First-principles data

crystal; system; functional; remark; ΔE_B(O 1s, initial state) with respect to the pristine-film O average [eV]; defect-induced initial-state shift in the O 1s binding energy of the same atom [eV]
amorphous phase of InGaZnO4 (3 K/ps quench); "O atom (bonded to 2 In and 1 Ga; 3.20 Å from the defect) at interstitial H (charge -1; as H on metal; nearest metals In at 1.8 Å, Ga at 2.7 Å, Zn at 2.9 Å, Ga at 2.9 Å and In at 2.9 Å)"; r2SCAN meta-GGA; "not checked against measurements; a learned potential made the glass; usually not the lowest form at this charge; includes a lasting rearrangement of the glass; without the cell's charged background, about 0.2 eV higher per unit of positive charge; with the core hole its sign may differ"; -0.09; 0.09